Calculated properties

| Compound | Space group | System | Functional | Largest host-atom relaxation distance [Å] |
|---|---|---|---|---|
| niobium phosphide | #187 | Nbᵢ× defect, 36-atom simulation cell | DFT (PBEsol) | 1.650 |